First-principles data

PBE0-D3(BJ) predicts that gaseous BiH2 has a dipole moment of 0.89 D, an E(HOMO) of -6.08 eV, a calculated energy difference between the LUMO and the HOMO of 3.09 eV, a zero-point vibrational correction of 26.5 kJ mol⁻¹, a standard molar entropy S°_m(298 K) of 243 J/(mol K) and a harmonic wavenumber of the strongest infrared band of 1827 cm-1.

scalar-relativistic r2SCAN predicts that an isolated neutral Cu–Rh atom pair (lowest-energy state found, μ > 0 for Rh(δ+) polarity) has an electric dipole moment at an internuclear distance of 1.3 Å of 2.31 D, an electric dipole moment at an internuclear distance of 1.4 Å of 1.96 D, an electric dipole moment at an internuclear distance of 1.5 Å of 1.64 D, an electric dipole moment at an internuclear distance of 1.6 Å of 1.35 D, an electric dipole moment at an internuclear distance of 1.8 Å of 0.83 D and an electric dipole moment at an internuclear distance of 2 Å of 0.69 D.

scalar-relativistic r2SCAN predicts that an isolated neutral Ne–Cs atom pair (lowest-energy state found, μ > 0 for Cs(δ+) polarity) has an electric dipole moment at an internuclear distance of 2 Å of -0.33 D, an electric dipole moment at an internuclear distance of 2.2 Å of -0.63 D, an electric dipole moment at an internuclear distance of 2.4 Å of -0.85 D, an electric dipole moment at an internuclear distance of 2.6 Å of -0.99 D, an electric dipole moment at an internuclear distance of 2.8 Å of -1.06 D and an electric dipole moment at an internuclear distance of 3 Å of -1.05 D.

scalar-relativistic r2SCAN gives an isolated neutral Si–Ar atom pair (lowest-energy state found, μ > 0 for Ar(δ+) polarity) an electric dipole moment at an internuclear distance of 0.45 Å of 1.03 D, an electric dipole moment at an internuclear distance of 0.5 Å of 1.08 D, an electric dipole moment at an internuclear distance of 0.6 Å of 1.43 D, an electric dipole moment at an internuclear distance of 0.7 Å of 1.88 D, an electric dipole moment at an internuclear distance of 0.8 Å of 2.00 D and an electric dipole moment at an internuclear distance of 0.9 Å of 4.70 D.

ωB97X-D3(BJ) gives gaseous Hf(OSi(OH)(OSiH3)2)Cp2Cl a dipole moment of 5.17 D.

ωB97M-V without VV10//ωB97X-D3(BJ) gives gaseous TiCl3(NSi2H6) (name: trichloro(disilylamido)titanium) a dipole moment of 2.36 D.

ωB97M-V without VV10//ωB97X-D3(BJ) predicts that gaseous Fe(PF3)2 (name: bis(trifluorophosphine)iron) has a dipole moment of 4.43 D.

scalar-relativistic r2SCAN predicts that an isolated neutral Cl–Xe atom pair (lowest-energy state found, μ > 0 for Xe(δ+) polarity) has an electric dipole moment at an internuclear distance of 0.6 Å of -1.10 D, an electric dipole moment at an internuclear distance of 0.7 Å of 1.05 D, an electric dipole moment at an internuclear distance of 0.8 Å of 2.13 D, an electric dipole moment at an internuclear distance of 0.9 Å of 0.04 D, an electric dipole moment at an internuclear distance of 1 Å of -0.45 D and an electric dipole moment at an internuclear distance of 1.1 Å of -0.69 D.